Calculated properties

[r²SCAN+rVV10] KCeSe2 [#166]: field gradient Vzz (K) = -1.00 ×10²¹ V/m², field gradient's asymmetry (K) = 0.00, quadrupole coupling size (K) = 1.46 MHz, highest NQR line (K) = 0.731 MHz, field gradient Vzz (Se) = 0.50 ×10²¹ V/m², field gradient's asymmetry (Se) = 0.00
[r²SCAN] W2Cr3Mn [#166]: field gradient Vzz (Mn) = -2.45 ×10²¹ V/m², field gradient's asymmetry (Mn) = 0.25, quadrupole coupling size (Mn) = 19.6 MHz, highest NQR line (Mn) = 5.79 MHz